Simulation summary

With DFT-HSE06, we obtain for MgCuAs (No. 109) a calculated band gap of 0.00 eV.
Calculations on La4AgPdSn8 (No. 8) with DFT-PBEsol yield a calculated band gap of 0.00 eV.
With DFT-HSE06, we obtain for Hf3TaN (No. 221) a calculated band gap of 0.00 eV.
With DFT-PBEsol, we obtain for Sr4Zr3O10 (I4/mmm) (+1% uniaxial strain along [110]) a calculated band gap of 3.15 eV.